HgZnSe2 (P-4m2)
functional: r2SCAN+rVV10
formation energy from the elements: -0.51 eV/atom

CdZnSeS (#160)
functional: r2SCAN
formation energy from the elements: -0.79 eV/atom

CsBeSbSe3 (Cmc21)
functional: r2SCAN+rVV10
formation energy from the elements: -0.82 eV/atom

TlIn3 (#123)
functional: r2SCAN
formation energy from the elements: 0.01 eV/atom

rock-salt HgS (Fm-3m)
functional: r2SCAN
formation energy from the elements: -0.06 eV/atom
measured: HgS (α (cinnabar), P3121): formation enthalpy -58.2 kJ/mol (298 K)

cyclododecasulfur (S)
functional: HSE06+D3
formation energy from the elements: 0.01 eV/atom
measured: S (monoclinic, P21/c): formation enthalpy 0.29 kJ/mol (298.15 K, relative to rhombic sulfur)

Nb9O21(AsO4) (#5)
functional: r2SCAN
formation energy from the elements: -2.75 eV/atom

zircon-type ErVO4
functional: r2SCAN
formation energy from the elements: -3.32 eV/atom

La5Te4Br (#166)
functional: r2SCAN+rVV10
formation energy from the elements: -1.77 eV/atom

Zr3TiN4 (Cmmm)
functional: r2SCAN
formation energy from the elements: -1.90 eV/atom

Pb2ZrTiO6 (I4mm)
functional: r2SCAN
formation energy from the elements: -2.62 eV/atom

ZrGe2O6 (#136)
functional: r2SCAN
formation energy from the elements: -2.35 eV/atom

KGaH4 (#62)
functional: r2SCAN
formation energy from the elements: -0.26 eV/atom

NiGaSn (#216)
functional: r2SCAN
formation energy from the elements: -0.24 eV/atom

Ca3SnSe4 (P4/mmm)
functional: r2SCAN+rVV10
formation energy from the elements: -1.85 eV/atom

Sr4GaSi3 (#25)
functional: r2SCAN
formation energy from the elements: -0.55 eV/atom

Tc2RuAl2B2 (Cmmm)
functional: r2SCAN
formation energy from the elements: -0.63 eV/atom

Sc2Te3 (#71)
functional: HSE06
formation energy from the elements: -1.41 eV/atom

Sc7Al3 (#71)
functional: r2SCAN
formation energy from the elements: -0.33 eV/atom

Mg7Sn (#187)
functional: r2SCAN
formation energy from the elements: -0.04 eV/atom

Ca3N2 (#167)
functional: HSE06
formation energy from the elements: -0.73 eV/atom
measured: Ca3N2 (Ia-3): formation enthalpy -436.4 kJ/mol (298 K)

wurtzite CdS (#186)
functional: HSE06
formation energy from the elements: -0.78 eV/atom
measured: formation enthalpy -0.839 eV/atom (single crystal, 298 K)

B2 ScCo
functional: r2SCAN
formation energy from the elements: -0.30 eV/atom

antiperovskite Er3AlC
functional: r2SCAN
formation energy from the elements: -0.57 eV/atom

CaCu4In (#216)
functional: r2SCAN
formation energy from the elements: -0.19 eV/atom

MgAl2Si2 (P-3m1)
functional: r2SCAN
formation energy from the elements: -0.02 eV/atom

Ba6BiP3 (Pmn21)
functional: r2SCAN+rVV10
formation energy from the elements: -1.21 eV/atom

Ga2Se3 (#109)
functional: r2SCANh
formation energy from the elements: -0.73 eV/atom
measured: Ga2Se3 (cubic, F-43m): formation enthalpy -408.8 kJ/mol, or -0.8474 eV/atom (298 K)

La3Ge2Cl (#12)
functional: r2SCAN
formation energy from the elements: -1.40 eV/atom

Ca2ZnAsN (#11)
functional: HSE06
formation energy from the elements: -0.92 eV/atom

Cs2Mg3SnP4 (#8)
functional: HSEsol
formation energy from the elements: -0.60 eV/atom

Sr6PdAu2 (Pnnm)
functional: r2SCAN
formation energy from the elements: -0.53 eV/atom